{"compound": "dissociative electron attachment to gas-phase TaCl4(O2CH) yielding TaCl3(O2CH)⁻ + Cl", "method": "B2GP-PLYP-D3(BJ)//ωB97X-D3(BJ)", "remark": "not checked against measurements; a ground state's spin is unsure", "0 K thermochemical threshold energy [eV]": 2.36}
{"compound": "Ca-Si co-doped wurtzite AlN with 16.7% Ca and 16.7% Si on the cation sites", "system": "(0001) film, biaxial strain ε = -2%, one Al32Ca8Si8N48 quasirandom cell, no domain walls", "method": "DFT-PBEsol", "remark": "the same calculation in r2SCAN+rVV10 missed its lab check; functionals disagree widely", "clamped-film piezoelectric coefficient d33,f along the film normal [pm/V]": 2.60}
{"compound": "free-standing (001) slab of tetragonal (P42/nmc) Hf0.5Zr0.5O2 with 6 cation layers", "system": "clean film at a biaxial strain of -3%, Hf planes alternating with Zr planes, indexed to a 3.6 × 3.6 × 5.2 Å bulk cell", "method": "LDA on r2SCAN+rVV10 geometries", "remark": "not checked against measurements", "γ_surf (mean of both faces, relative to the equally strained crystal) [J/m²]": 1.65, "E − E_bulk(monoclinic P21/c, unstrained) [meV per cation]": 551.9, "ΔE_bulk of the parent crystal at the same strain vs. the strain-free m-phase (P21/c) [meV per cation]": 137.8, "absolute vacuum-level difference between the two surfaces [eV]": 0.00}
{"compound": "Mo(110) (clean surface)", "system": "reaction PhNMe2 → C8H10N* + H* (by C-H scission; PhNMe2 = N,N-dimethylaniline), 1.12 nm² surface unit cell, gas-phase pressure of 10 Pa", "method": "transition-state theory on r2SCAN+rVV10", "remark": "this method missed its lab check on sticking probabilities", "Arrhenius activation energy for reaction from the adsorbed state (250 °C) [eV]": 0.71, "log10 A (s⁻¹), reaction from the adsorbed state, 250 °C": 13.4, "log10 of the rate constant from the adsorbed state in s⁻¹ at 250 °C": 6.6, "log10 of the reverse rate constant in s⁻¹ at 250 °C": -1.8, "log10 of the reaction probability at 250 °C": 0.0}
{"compound": "In-O bond-breaking step in wet etching of In2O3 (modeled by the In(OH)F(H2O)-OIn(OH)2(H2O) cluster) by liquid water", "system": "3 extra explicit H2O, pure water, hydrolysis reaction", "method": "B3LYP-D4/C-PCM", "remark": "this method missed its lab check; the metal has fewer neighbors than in many solids, so may react far more easily than its film; the metal may hold too few waters; ωB97M-V's barriers on metals are below measured ones; forms with a further bridge, which can be much lower, were left out", "Gibbs free energy rise ΔG (25 °C, between the two barrier-defining points of ωB97M-V) [kJ mol⁻¹]": 44.0}
{"compound": "InGaZnO4 in a low-density amorphous state at 5.53 g/cm³", "system": "In atom (bonded to 4 O; to 5 O without the defect; 2.60 Å from the defect) at an O vacancy (charge 0; the missing O was bonded to 3 In and 1 Ga; nearest metals In at 1.7 Å, Ga at 1.8 Å, In at 2.4 Å, In at 2.6 Å and Zn at 3.3 Å)", "method": "LAK on r2SCAN geometries", "remark": "such values missed their lab check, which had only other elements; a learned potential made the glass; the sign means little, as η is near 1", "¹¹⁵In NMR quadrupolar coupling parameter C_Q [MHz]": 181}
{"compound": "cubic indium sesquioxide", "system": "Br incorporated on the O sublattice (Br_O), optimal growth conditions for doping, Br at -1.37 eV and O at -2.98 eV on a chemical-potential scale where the pure elements are 0", "method": "r2SCAN with HSE06 band edges + a hydrogenic model with r2SCAN's band mass", "remark": "not converged with the cell's size; not checked against measurements", "formation energy at the VBM for charge state 0 [eV]": 2.56}
{"compound": "In- and Ta-codoped o-ZrO2 (Pca2₁), In at 6.25% and Ta at 6.25% of the cation sublattice", "system": "zero stress, single Zr28In2Ta2O64 SQS, homogeneous polarization switching via Pbcm, O ions crossing the cation planes", "method": "r2SCAN+rVV10", "transition-state cell volume normalised by the number of cation sites [Å^3]": 33.00, "calculated VBM–CBM gap (at the transition state) [eV]": 4.25}
{"compound": "SrTl", "space_group": "Pm-3m", "system": "r2SCAN structure", "method": "DFT-PBEsol", "ballistic conductance per unit area across the (001) plane [×10¹⁵ S/m²]": 0.457, "ballistic conductance per unit area across the (110) plane [×10¹⁵ S/m²]": 0.554, "ballistic conductance per unit area across the (111) plane [×10¹⁵ S/m²]": 0.601}
{"compound": "rutile germanium oxide", "system": "P incorporated on the Ge sublattice (P_Ge), charge state +1, free-carrier scattering neglected, directionally averaged", "method": "HSE06 (partly with r2SCAN force constants) + T-matrix and Boltzmann transport", "remark": "the same calculation in r2SCAN missed its lab check on dopants that give free carriers; the defect's scattering is probably a little low", "lattice thermal conductivity at 300 K for a defect concentration of 1 × 10¹⁷ cm⁻³ [W/mK]": 52.5, "kL (300 K, defect conc. 1e18 cm⁻³) [W/mK]": 52.4, "phonon contribution to the thermal conductivity at 300 K with 1 × 10¹⁹ defects per cm³ [W/mK]": 51.7, "κ_latt(300 K) at a defect concentration of 1×10²⁰ cm⁻³ [W/mK]": 46.3, "300 K lattice thermal conductivity at a defect density of 1E21 cm-3 [W/mK]": 28.6}
{"compound": "rocksalt GaN co-doped with 8.33% Be on the cation sublattice and 8.33% O on the anion sublattice", "system": "no applied stress, one SQS realization with cell contents Ga44Be4N44O4", "method": "DFT-PBEsol", "remark": "not checked against measurements", "lattice parameter a [Å]": 4.212}
{"compound": "gallium zinc oxide (amorphous, 2 Ga per 1 Zn)", "system": "O atom (bonded to 1 Ga and 2 Zn; 3.77 Å from the defect) at interstitial H (charge +1; as a hydroxyl; nearest metals Ga at 2.4 Å, Ga at 2.5 Å, Zn at 2.8 Å, Zn at 2.9 Å and Zn at 3.3 Å)", "method": "DFT-r2SCAN", "remark": "not checked against measurements; a learned potential made the glass; includes a lasting rearrangement of the glass; without the cell's charged background, about 0.2 eV higher per unit of positive charge; with the core hole its sign may differ", "initial-state ΔBE(O 1s) vs. the O mean in the defect-free film [eV]": -0.19, "initial-state ΔBE(O 1s) vs. the same atom without the defect [eV]": 0.23}
{"compound": "reaction Ni(dmap)* + O* → Ni(CH3N(CH2)CH2CH(CH3)O)* + OH* on Ni(111)", "system": "dmap: 1-dimethylamino-2-propoxide", "method": "RPBE//rev-vdW-DF2", "remark": "this method puts whole depositions too far uphill", "ΔE_rxn (species adsorbed separately) [eV]": 0.63}
{"compound": "wurtzite-type AlN with gallium substituted on 66.7% of the cation sites", "system": "no applied stress, one SQS realization with cell contents Ga32Al16N48", "method": "DFT (LDA)", "remark": "the same calculation in r2SCAN+rVV10 missed its lab check", "ε∞,⊥": 5.19, "ε∞ parallel to c": 5.37}
{"compound": "Si2N2O in the amorphous state", "system": "reaction Si-O + HCl → Si-Cl + H-O of one molecule with one Si-O bond, for one representative 1.6 Å Si–O bond, attacked Si coordinated by 3 O and 1 N, leaving O by 2 Si, Si–O–Si angle 145°", "method": "r2SCAN on r2SCAN+rVV10 geometries", "remark": "barely checked against measurements; a learned potential made the glass; other bonds change too; probably about 0.2 eV too low, to judge by coupled cluster on molecules; the attacked bond doesn't fully break", "energy of the transition state with respect to the separated reactants (free molecule and glass) [eV]": 3.61, "Ea (from the molecule's lowest state next to the bond) [eV]": 1.24}
{"compound": "HfO2/GaAs(110)", "system": "Hf atom (bonded to 5 O at 2.01 to 2.35 Å and 2 As at 2.80 to 2.96 Å; 1.1 Å into the amorphous HfO2 from the interface) in a stack", "method": "HSE06 ΔSCF", "remark": "atoms' shifts narrowly missed their lab check; one small model of the interface; the frozen core made Hf's shifts 21% too large in test molecules", "ΔBE(Hf 4f) vs. the amorphous HfO2 interior mean [eV]": -0.47}
{"compound": "bare RuAl(110)", "system": "surface Ru atom (bonded to H, 6 Al and 4 Ru; level with the adsorbate-free surface's top heavy atom; one of 2 alike) beside reacted GeH4 (split into GeH2 (on Ru) and 2 × H (on Ru)), coverage 1.00 per nm²", "method": "r2SCAN ΔSCF on r2SCAN+rVV10 geometries", "remark": "its lab check passed, but had no case like this; other products may be lower", "ΔBE(Ru 3d5/2) vs. the substrate peak [eV]": -0.02, "initial-state component of the Ru 3d5/2 binding energy shift with respect to the substrate line [eV]": 0.11, "final-state component of the Ru 3d5/2 CLS (referenced to the substrate line) [eV]": -0.13}
{"compound": "gaseous AlH(SiH3)", "system": "name: hydrido(silyl)aluminium", "method": "ωB97M-V//ωB97X-D3(BJ)", "remark": "not checked against measurements", "vertical ionisation energy (VIE) [eV]": 7.30, "AIE [eV]": 6.48, "electron affinity (vertical) [eV]": 1.04, "EA (adiabatic) [eV]": 1.57, "vertical detachment energy of the anion [eV]": 1.93}
{"compound": "reaction CH3C(C)CHC(CH3)CH2O* + O* → CH3C(C)CHC(CH3)CHO* + OH* on the Ru(10-11) surface", "method": "harmonic transition-state theory on RPBE//rev-vdW-DF2", "base-10 logarithm of the per-site forward rate constant in s⁻¹ at 200 °C and unit coverages": -0.1, "base-10 logarithm of the per-site forward rate constant in s⁻¹ at 300 °C and unit coverages": 2.3, "base-10 logarithm of the per-site forward rate constant in s⁻¹ at 400 °C and unit coverages": 4.0, "log10 of the site-normalized backward rate constant in s⁻¹ at unit coverages, 300 °C": 0.4}
{"compound": "solid Ag(C9H27Si4)(C11H20N2) (C9H27Si4 has SMILES C[Si](C)(C)[Si-]([Si](C)(C)C)[Si](C)(C)C, C11H20N2 has SMILES CC(C)(C)n1[c-][n+](C(C)(C)C)cc1)", "system": "molecular crystal, space group P21/c, Z = 4 in the primitive cell", "method": "PBE0-D4//rev-vdW-DF2", "remark": "the same calculation in rev-vdW-DF2 missed its lab check on differences between like compounds", "E_sub (no ZPE or thermal corrections) [kJ mol⁻¹]": 140.5, "ΔH_subl at 298 K (est., static energy less 2RT) [kJ mol⁻¹]": 135.5, "dispersion component (D4) of the static energy of sublimation [kJ mol⁻¹]": 152.3}
{"compound": "diamond cubic elemental silicon", "system": "Ga-vacancy pair (Ga_Si–V_Si), charge 0, spin 1/2, about Cs symmetry, nucleus: Si with 3 Si at 2.34 to 2.35 Å, with the most spin", "method": "DFT-HSE06", "remark": "the isotropic part lacks core polarization", "isotropic part of the ²⁹Si hyperfine tensor [MHz]": -307, "²⁹Si dipolar hyperfine coupling T (A∥ = a_iso + 2T) [MHz]": -54.9}
{"compound": "wurtzite-type AlN with lanthanum substituted on 16.7% of the cation sites", "system": "(0001)-oriented film at -2% biaxial strain, single Al40La8N48 special quasirandom structure, lowest unconstrained polarization-switching path found for 48 formula units", "method": "HSE06 on r2SCAN+rVV10 geometries", "remark": "not checked against measurements", "polarization switching barrier [meV per formula unit]": 39.5}
{"compound": "anatase TiO2 with 1 P for Ti and 1 N for O in 8 formula units", "system": "lowest arrangement found, stress-free, space group P1", "method": "r2SCAN+rVV10", "remark": "not checked against measurements", "average Ti–ligand bond length [Å]": 1.929, "effective coordination number (ECN) of titanium": 5.4, "average P–ligand bond length [Å]": 1.570, "effective coordination number (ECN) of phosphorus": 4}
{"compound": "gas-phase reaction Al(CH3CH(CH3)O)(CH3)2 + SiH(NH2)3 → AlH(CH3CH(CH3)O)(CH3) + Si(CH3)(NH2)3", "system": "second reactant: a molecular model of a hydride on nitride; surface modeled: silicon nitride", "method": "transition-state theory with Eckart tunneling on PBE0-D3(BJ)//ωB97X-D3(BJ)", "remark": "not checked against measurements; the pair has a much lower bound form, so the molecule may stay on the site instead; another of the model's groups binds in the highest saddle, which may lie too low", "log10 of the bimolecular rate constant in cm³/(molecule·s) at 100 °C (high-pressure limit)": -22.6, "log10 of the bimolecular rate constant in cm³/(molecule·s) at 200 °C (high-pressure limit)": -21.6, "log10 of the bimolecular rate constant in cm³/(molecule·s) at 300 °C (high-pressure limit)": -20.9, "log10 of the bimolecular rate constant in cm³/(molecule·s) at 400 °C (high-pressure limit)": -20.4}